Computed values

2H-silicon carbide, started as wurtzite
functional: DFT (LDA)
energy relative to the R3m phase: 2.53 meV atom⁻¹